Simulation summary

Calculations on 3C-SiC (F-43m) with P on 0.926% of the C sites (4.5×10²⁰ cm⁻³) (periodic array of neutral dopants, at the undoped r2SCAN lattice, no spin-orbit coupling) with TASK on r²SCAN geometries (remark: not checked against measurements) yield a cell volume times rms matrix element of the dopant potential between conduction states separated by 1.44 Å⁻¹ and lying 0.00 eV from the band edge of 75 eV Å³.